compound & space group & method & result \\
\hline
Na3Sm2(BO3)3 & Cm & r2SCAN meta-GGA & highest piezoelectric coupling k² for thickness-shear vibration 29.8 %; largest transverse piezoelectric stress coefficient e31,f of a film clamped in plane 2.11 C/m2; highest thin-film figure of merit for energy harvesting (e31,f²/ε) 19.9 GPa \\
InAlTe3 & #169 & HSE06 hybrid DFT & theoretical electronic band gap 1.6 eV \\